Computed values

With r2SCAN+rVV10, we obtain for F-43m ZnSe(110) on R-3m KHoS2(10-14) an ideal work of separation (W_sep) of 0.540 J/m2, a d_min (film–substrate) of 2.39 angstrom and a dipole-induced potential shift at the interface of 1.28 eV. With r²SCAN, we obtain for tetragonal ordered CaMgHf₁.₅Zr₀.₅O₆ (P4₁) an E_form of -3.51 eV/atom. With r2SCAN+rVV10 with HSE06 band edges, we obtain for P-3m1 CaI2(0001) on P-3m1 BaMg2P2(0001) a valence band offset E_v(CaI₂) − E_v(BaMg₂P₂) of -3.06 eV and a conduction band offset E_c(CaI₂) − E_c(BaMg₂P₂) of -0.533 eV. With r2SCAN+rVV10, we obtain for BaF₂(111) on top of CsCuO(110) an ideal work of separation (W_sep) of 0.203 J/m2, a d_min (film–substrate) of 3.03 angstrom and a dipole-induced potential shift at the interface of 0.616 eV.